{"compound": "AlGa3As2P2 (010)", "space_group": "Cm", "system": "5.9 Å slab", "method": "optB88-vdW", "ionization energy [eV]": 5.52}
{"compound": "AlGa2P3 (100)", "space_group": "Imm2", "system": "7.7 Å slab", "method": "DFT-PBE", "ionization energy [eV]": 5.40}
{"compound": "BiMgK (100)", "space_group": "P4/nmm", "system": "9.7 Å slab", "method": "HSE06@PBE", "ionization energy [eV]": 3.70}
{"compound": "AlGaO3 (11-20)", "space_group": "R3c", "system": "7.3 Å slab", "method": "PBEsol+D3(BJ)", "ionization energy [eV]": 7.09}
{"compound": "CSi2 (100)", "space_group": "Imm2", "system": "8.0 Å slab", "method": "RPBE", "ionization energy [eV]": 5.05}
{"compound": "SnZrSr2O6 (100)", "space_group": "I4/m", "system": "5.8 Å slab", "method": "DFT-PBE", "ionization energy [eV]": 5.38}
{"compound": "WMoSTe3", "space_group": "Pmc21", "system": "sheet, 1 layer", "method": "HSE06@PBE", "remark": "doubtful", "ionization energy [eV]": 4.81}
{"compound": "Bi2Te3", "space_group": "R-3m", "system": "2D form, 1L", "experimental value": "Bi2Te3 (R-3m): ionisation energy = 5.3 eV (photoemission threshold)", "method": "HSE06@PBE", "ionization energy [eV]": 5.60}
{"compound": "Si2AsP", "system": "point defect As_P^0 (site 1 of 3) in a sheet, 36-atom simulation cell", "method": "DFT-PBE", "remark": "doubtful", "ionization energy [eV]": 5.64}
{"compound": "rutile SnO2 (001)", "system": "6.4 Å slab", "experimental value": "SnO2 (P42/mnm): ionisation energy = 7.9 eV", "method": "HSE06@PBE", "ionization energy [eV]": 8.35}
{"compound": "InGaNSb", "space_group": "P3m1", "system": "(11-20) surface, 5.8 Å film", "method": "DFT-PBE", "ionization energy [eV]": 4.54}
{"compound": "CdBiS2Cl", "space_group": "Pnma", "system": "(001) surface, 6.3 Å film", "method": "DFT-PBEsol", "ionization energy [eV]": 5.43}
{"compound": "Ge4S2SeTe", "space_group": "Pm", "system": "2D form, 1L", "method": "DFT (LDA)", "ionization energy [eV]": 4.75}
{"compound": "LiI (110)", "space_group": "Fm-3m", "system": "8.4 Å slab", "experimental value": "LiI (Fm-3m): ionisation energy = 7.3 eV (photoemission threshold)", "method": "HSE06@PBE", "ionization energy [eV]": 6.45}
{"compound": "InTe (101)", "space_group": "I4/mcm", "system": "8.1 Å slab", "method": "WC", "ionization energy [eV]": 4.16}
{"compound": "B1 CsI (110)", "system": "10.8 Å slab", "experimental value": "CsI (Pm-3m): ionisation energy = 6.4 eV (photoemission threshold)", "method": "DFT (LDA)", "ionization energy [eV]": 5.37}
{"compound": "anatase (TiO2)", "system": "(100) face, 7.5 Å slab", "experimental value": "TiO2 (anatase, I41/amd): ionisation energy = 7.3 eV (valence band maximum relative to vacuum)", "method": "HSEsol", "ionization energy [eV]": 8.29}
{"compound": "RbCsO2 (100)", "space_group": "Imm2", "system": "8.4 Å slab", "method": "PBE+D4", "ionization energy [eV]": 1.86}
{"compound": "Ge4H", "system": "2D form", "method": "DFT-PBE", "ionization energy [eV]": 4.36}
{"compound": "HfO2 (100)", "space_group": "P42/nmc", "system": "3.6 Å slab", "method": "DFT-PBE", "ionization energy [eV]": 6.16}
{"compound": "CoNbO4", "space_group": "C2/m", "system": "(110) surface, 10.8 Å film", "method": "DFT-PBEsol", "ionization energy [eV]": 5.69}
{"compound": "orthorhombic tridymite (SiO2)", "space_group": "C2221", "system": "(110) face, 13.1 Å slab", "experimental value": "SiO2 (amorphous): ionisation energy = 9.4 eV", "method": "DFT-PBE", "ionization energy [eV]": 6.46}
{"compound": "Sn4PbTe5 (110)", "space_group": "I4/mmm", "system": "12.9 Å slab", "method": "DFT-PBEsol", "ionization energy [eV]": 4.26}
{"compound": "NbYO4 (001)", "space_group": "P2/c", "system": "5.3 Å slab", "method": "AM05", "ionization energy [eV]": 6.98}